First-principles data

Task: estimate the r²SCAN result for the zirconium tantalum carbide ZrTaC2 (No. 166).
Answer: formation energy -0.9 eV atom⁻¹

Q: What does r²SCAN+U give for a randomly mixed alloy of SrVxGe1−xO3 (x = 0.75) (No. 221)?
A: The formation energy is -2.9 eV atom⁻¹.

Q: What does r²SCAN+rVV10 give for Ag2TeBr6 (R-3)?
A: The formation energy is -0.4 eV atom⁻¹.

Task: estimate the r²SCAN+U result for a random alloy of FeGaO3 (R-3c).
Answer: formation energy -1.9 eV atom⁻¹

Q: What does r²SCAN give for a randomly mixed alloy of Cu1.5Ag1.5PSe4 (No. 31)?
A: The formation energy is -0.2 eV atom⁻¹.

Task: estimate the r²SCAN+U+rVV10 result for Mn2Cl3F (No. 12).
Answer: formation energy -1.9 eV atom⁻¹

Task: estimate the r²SCAN result for a random alloy of CuAl0.1Sc0.9O2 (P63/mmc).
Answer: formation energy -2.5 eV atom⁻¹

Task: estimate the r²SCAN+rVV10 result for the titanium tin selenide TiSnSe4 (No. 12).
Answer: formation energy -0.8 eV atom⁻¹

Q: What does r²SCAN+U give for a randomly mixed alloy of NixCu1−xWO4 (x = 0.25) (No. 13) (remark: The cell didn't keep the structure that is given, since it was strained by 5%, so its values are those of a distorted form)?
A: The formation energy is -1.8 eV atom⁻¹.

Q: What does r²SCAN give for intermetallic LaRhSn (No. 189)?
A: The formation energy is -0.9 eV atom⁻¹.

Q: What does r²SCAN+rVV10 give for Ac3Si2S8I (No. 15)?
A: The formation energy is -1.9 eV atom⁻¹.

Q: What does r²SCAN+rVV10 give for the barium palladium arsenide Ba4PdAs (No. 10)?
A: The formation energy is -0.7 eV atom⁻¹.

Q: What does r²SCAN+rVV10 give for a randomly mixed alloy of CdxMn1−xSe (x = 0.25) (No. 216)?
A: The formation energy is -0.9 eV atom⁻¹.

Q: What does r²SCAN+rVV10 give for AA-stacked graphite (carbon)?
A: The formation energy is 0.0 eV atom⁻¹.
In the lab, C (diamond, Fd-3m) shows a formation enthalpy of 1.9 kJ/mol.

Task: estimate the r²SCAN+rVV10 result for Cu2RuCl6 (R-3).
Answer: formation energy -0.8 eV atom⁻¹

Task: estimate the r²SCAN+U result for a randomly mixed alloy of LaxY1−xVO3 (x = 0.125) (No. 62).
Answer: formation energy -3.3 eV atom⁻¹

Task: estimate the r²SCAN+rVV10 result for Ca2(O2)Br2 (No. 12).
Answer: formation energy -2.2 eV atom⁻¹

Q: What does r²SCAN give for Ba2IrCuAl4 (Amm2)?
A: The formation energy is -0.5 eV atom⁻¹.

Task: estimate the r²SCAN+rVV10 result for BaSr3Pd (Cmc21).
Answer: formation energy -0.3 eV atom⁻¹

Task: estimate the r²SCAN result for a random alloy of Y0.75Gd1.25O3 (Ia-3).
Answer: formation energy -3.8 eV atom⁻¹

Task: estimate the r²SCAN+rVV10 result for the silver lead iridium bromide Ag2PbIrBr8 (No. 10).
Answer: formation energy -0.5 eV atom⁻¹

Task: estimate the r²SCAN result for a randomly mixed alloy of Cu2SiSe1.875S1.125 (No. 9).
Answer: formation energy -0.4 eV atom⁻¹

Task: estimate the r²SCAN+rVV10 result for the iron vanadium selenide Fe2VSe4 (No. 8).
Answer: formation energy -0.5 eV atom⁻¹

Q: What does r²SCAN give for Sr4RhO6 (R-3c)?
A: The formation energy is -2.5 eV atom⁻¹.

Q: What does r²SCAN+rVV10 give for ZrS2Cl2 (No. 12)?
A: The formation energy is -1.7 eV atom⁻¹.

Task: estimate the r²SCAN+U result for the nickel rhodium fluoride NiRhF6 (No. 148).
Answer: formation energy -2.0 eV atom⁻¹

Task: estimate the r²SCAN result for CaZn(CO3)2 (No. 148).
Answer: formation energy -2.0 eV atom⁻¹

Task: estimate the r²SCAN result for a randomly mixed alloy of (WxNi1−x)2B (x = 0.75) (No. 140) (remark: The cell didn't keep the structure that is given, since the atoms of one kind of site moved 0.15 Å together, so its values are those of a distorted form).
Answer: formation energy -0.2 eV atom⁻¹

Task: estimate the r²SCAN result for a random alloy of V0.75Ti0.25N (Fm-3m).
Answer: formation energy -1.4 eV atom⁻¹

Task: estimate the r²SCAN+rVV10 result for Cs2CrCl4 (cesium tetrachlorochromate(II)) (No. 139).
Answer: formation energy -2.0 eV atom⁻¹

Task: estimate the r²SCAN+rVV10 result for intermetallic Sr2Ga (No. 139).
Answer: formation energy -0.3 eV atom⁻¹

Task: estimate the r²SCAN+rVV10 result for a randomly mixed alloy of MgxMn1−xSe (x = 0.25) (No. 186).
Answer: formation energy -1.0 eV atom⁻¹